Simulation summary

Crystal, Space group, Theory, Remark, ΔH_f [eV per atom]
rubidium hexafluorophosphate (RbPF6), "C2/m, monoclinic", HSE06, doubtful: it includes the strain energy of another functional's geometry, -2.94
Sc2SeS2, "Pm, monoclinic", r²SCAN, -, -2.10
magnesium gallium selenide (MgGa2Se4), "P-42m, tetragonal", r2SCAN-L, -, -0.87
Y4HfZrZn6, "C2/m, monoclinic", LDA, doubtful: it includes the strain energy of another functional's geometry, -0.26
CsKLi2ZrS4, "P2, monoclinic", PBEsol, -, -1.41
MgCd3HgO5, "P1, triclinic", LDA, -, -1.26
InGa6Sb7, "R3m, rhombohedral", PBEsol+D3, doubtful: it includes the strain energy of another functional's geometry, -0.10
Ti2TaIn, "P4/mmm, tetragonal", r²SCAN, -, -0.18
gallium(II) oxide (GaO), "Immm, orthorhombic", GAM, -, -1.43
Nb3CrC4, "Pm-3m, cubic", SevenNet-0 (machine-learned potential), -, -0.28
BaAl3, "Pmmm, orthorhombic", HSE06, doubtful: it includes the strain energy of another functional's geometry, -0.07
HfNb2Te6, "P-31m, trigonal", rVV10, -, -0.47
RbAuC2, "P4/mmm, tetragonal", LDA, -, 0.38
VPtS3Te, "P3m1, trigonal", PBEsol, doubtful: it includes the strain energy of another functional's geometry, -0.57
TaWMo2N4, "Amm2, orthorhombic", WC, doubtful: it includes the strain energy of another functional's geometry, -0.89
Ti2Ru3AgAl2, "P4/mmm, tetragonal", r2SCAN+SOC, -, -0.68
AuCuIn2S4, "I-4, tetragonal", r²SCAN, -, -0.53
MgTiAgIn, "P4mm, tetragonal", LAK, -, 0.00
LuYO3, "P21/m, monoclinic", MACE-MPA-0 (machine-learned potential), -, -3.59
ZrAlGe, "P-62m, hexagonal", HSE06, doubtful: it includes the strain energy of another functional's geometry, -0.52
TaNb3C3, R3m, r²SCAN, -, -0.67
Sc2ZrZn, "P4mm, tetragonal", r2SCAN+SOC, -, -0.16
TiSb2, P4/nmm, PBEsol, -, -0.29
CdZn5S4Te2, "Cm, monoclinic", PBEsol, -, -0.60